Computed values

r2SCAN on r2SCAN+rVV10 geometries gives the adsorbed product of the step SiHMe3 → SiMe3* + H* on clean (111) surface of platinum (areal coverage of 0.94 per square nanometer) (remark: the program warned about the relaxation's electronic state; the product may have lower forms) a work function with the adsorbate of 5.17 eV.
r2SCAN on r2SCAN+rVV10 geometries predicts that intact adsorbed HfF4 on clean (0001) surface of cobalt (areal coverage of 1.19 per square nanometer) has a work function with the adsorbate of 5.80 eV.
r2SCAN on r2SCAN+rVV10 geometries gives intact adsorbed CoCp2 on clean (0001) surface of ruthenium (areal coverage of 0.99 per square nanometer) (remark: may be in another magnetic state) a work function with the adsorbate of 3.32 eV.
r2SCAN on r2SCAN+rVV10 geometries gives the adsorbed product of the step SiH3(NiPr2) → SiH3* + NiPr2* on W(110)-(2×1) with 0.5 ML of O in threefold hollow sites (areal coverage of 0.88 per square nanometer) (remark: the product may have lower forms) a work function with the adsorbate of 4.38 eV.